Computed values

[r2SCAN] Sc5N4 in R-3m (remark: doubtful: it includes the strain energy of another functional's geometry): formation energy = -1.96 eV atom⁻¹
[B3PW91] RuTaAs in F-43m, (111) in-plane biaxial strain of +3%, no out-of-plane cell relaxation: computed smallest valence-to-conduction band gap at the same k-point = 1.463 eV
[MACE-MPA-0 (machine-learned potential)] PtLaSi in Fdd2: highest Γ-point phonon frequency of the simulation cell = 288.0 cm^-1
[HSEsol] NbC in Cmcm: lowest zone-center optical phonon frequency (negative if imaginary) = 204.7 cm^-1